DFT results

[BLYP] Hf2V2SiGe [Cmmm] (remark: doubtful: it includes the strain energy of another functional's geometry): ΔE vs. Cmcm order = -3.226 meV per atom